Calculated properties

- Si_Al substitution at the Σ3 (111)[1$\bar{1}$0] STGB in CsCl-type NiAl, 1.76 solute atoms per nm²: r2SCAN min. Si-Ni interatomic distance, d$_{min}$ 2.33 Å, min. Si-Al interatomic distance, d$_{min}$ 2.89 Å, Q$_{Bader}$ of solute Si 0.26 e, normal expansion relative to the clean grain boundary -0.01 Å